Calculations on a niobium substitutional on hafnium complexed with a native oxygen interstitial in monoclinic hafnium(IV) oxide (P21/c) (charge -2, spin 1/2, about C1 symmetry, nucleus: O with 1 Nb at 2.03 Å, 3 Hf at 2.11 to 2.82 Å and 1 O at 2.31 Å, 2.03 Å from the atom with the most spin) with PBEsol on HSE06 geometries yield an isotropic ¹⁷O hyperfine constant A_iso of 1.02 MHz, an anisotropic ¹⁷O hyperfine coupling constant b (A∥ = a + 2b) of -4.05 MHz, an e²qQ/h for ¹⁷O of -1.91 MHz and an integrated spin magnetization in the atom's Voronoi volume of 0.027 electrons.
With hybrid DFT (HSE06), we obtain for a carbon substitutional on oxygen complexed with copper in an interstitial position in alpha-aluminum(III) oxide (R-3c) (charge 0, spin 1/2, about C1 symmetry, nucleus: O with 4 Al at 1.88 to 2.12 Å and 1 Cu at 2.06 Å, 2.06 Å from the atom with the most spin) an isotropic ¹⁷O hyperfine constant A_iso of -35.1 MHz, an anisotropic ¹⁷O hyperfine coupling constant b (A∥ = a + 2b) of -8.07 MHz, an e²qQ/h for ¹⁷O of 1.45 MHz, an asymmetry parameter of the electric-field-gradient (EFG) tensor of 0.85, an integrated spin magnetization in the atom's Voronoi volume of 0.043 electrons and a l = 0 projected spin population in the atom's PAW sphere of 0.004 electrons.
Calculations on a platinum substitutional on zirconium in monoclinic zirconium(IV) oxide (P21/c) (charge +2, spin 1, about C1 symmetry, nucleus: O with 1 Pt at 1.96 Å and 2 Zr at 2.36 to 2.42 Å, with the most spin) with DD-PBE0 on HSE06 geometries (remark: a lower, rearranged state exists) yield an isotropic ¹⁷O hyperfine constant A_iso of -24.6 MHz, an anisotropic ¹⁷O hyperfine coupling constant b (A∥ = a + 2b) of -55.2 MHz, an e²qQ/h for ¹⁷O of 11.1 MHz and an integrated spin magnetization in the atom's Voronoi volume of 0.728 electrons.